Simulation summary

## Tl3FeF6 (P21/c)
r2SCAN+U results
absolute value of the spin moment μS at the Fe site (SOC included): 4.08 μB

## Na5NpS5 (C2/m)
r2SCAN results
absolute value of the spin moment μS at the Np site (SOC included): 2.16 μB

## RaAm2Si2S8 (Cc)
r2SCAN+rVV10 results
absolute value of the spin moment μS at the Am site (SOC included): 5.66 μB
total spin mag. moment incl. SO coupling: 11.68 μB per formula unit

## Li2Y2PaSe6 (C2/m)
r2SCAN+rVV10 results
absolute value of the spin moment μS at the Pa site (SOC included): 0.87 μB
total spin mag. moment incl. SO coupling: 0.93 μB per formula unit

## BaScSn (P4/nmm)
r2SCAN results
absolute value of the spin moment μS at the Sc site (SOC included): 0.47 μB

## YBi2O4Se (P4/mmm)
r2SCAN results
absolute value of the spin moment μS at the Se site (SOC included): 0.69 μB

## Cs4NpBr7 (C2/m)
r2SCAN+U results
absolute value of the spin moment μS at the Np site (SOC included): 3.63 μB
total spin mag. moment incl. SO coupling: 3.88 μB per formula unit

## SrCa3U2N6 (C2/m)
r2SCAN results
absolute value of the spin moment μS at the U site (SOC included): 0.78 μB